Compound  Symmetry  System  Functional  Result
Nb2VC2  R-3m  -  DFT-r2SCAN  mean atomic volume 12.0 Å3/atom
(100)-oriented Y(TeO3)F surface  P2_1/m  -  DFT-r2SCAN  VBM depth below vacuum 6.99 eV
TiReB  Cmcm  -  r2SCAN+rVV10  mean atomic volume 11.6 Å3/atom
(110)-oriented CrSnSbO6 surface  P4_2nm  -  the study of adsorption in HSE06+D4 (starting from r2SCAN's structures)  adsorption energy E_ads of CO calculated using HSE06 with the D4 dispersion correction -0.85 eV
NdTiGe  P4/nmm  -  DFT-r2SCAN  formation energy per atom -0.75 eV/atom
(0001)-oriented InSbTe2 surface  R3m  -  r2SCAN+rVV10  E_surf 0.26 J/m^2
(11-20)-oriented CdAlAsSe surface  R3m  -  r2SCAN+rVV10  electron affinity χ from a semilocal functional 3.94 eV; ionisation energy I at the semilocal level 5.71 eV
BiS2  C2/m  -  DFT-r2SCAN  electronic contribution to the dielectric constant from r2SCAN 11.67
(10-10)-oriented Zr2PtAl3 surface  P6_3/mmc  -  DFT-r2SCAN  work function Φ 3.70 eV
ordered MgTe0.25Se0.75  P-43m  -  DFT-r2SCAN  electronic contribution to the dielectric constant from r2SCAN 4.46
Cd2TeS  Cm  (40-1) surface  r2SCAN+rVV10  E_surf 0.50 J/m^2
(001)-oriented wolframite-type ZnMoO4 surface  -  slab: large  the study of adsorption in HSE06+D4 (starting from r2SCAN's structures)  adsorption energy E_ads of CO calculated using HSE06 with the D4 dispersion correction -0.67 eV